When an O atom (neighbours Ga at 1.80 Å (which has 4 O), Zn at 1.91 Å (2 O), In at 2.12 Å (5 O); 3.22 Å from the defect) at an O vacancy (charge 0; the missing O was bonded to 2 In, 1 Ga and 1 Zn; nearest metals Ga at 1.6 Å, Zn at 1.7 Å, In at 2.5 Å, In at 3.2 Å and Ga at 3.8 Å) in a-InGaZnO₄ at a low density of 5.24 g/cm³ (1 eV broadening, energy scale calibrated to ZnO's measured peak) is calculated with r²SCAN with a full core hole (remark: not checked against measurements; a learned potential made the glass), the oxygen K-edge photoabsorption cross section at peak 1 of 3 is 1.03 Mb, the absolute height of the 2nd of 3 peaks in the oxygen K-edge absorption spectrum is 0.72 Mb and the σ_peak (O K-edge XAS, peak 3 of 3) is 0.50 Mb.